compound & space group & theory & electron inelastic mean free path at 5 eV (G0W0 on top of PBEsol) [nm] & hole lifetime at 2 eV (G0W0 on PBEsol) [fs] & hot-hole inelastic scattering length at 2 eV by G0W0 starting from PBEsol [nm] \\
\hline
NaMnSe2 & R-3m, no. 166 & G0W0@PBEsol & 1.2 & 2.8 & 0.8 \\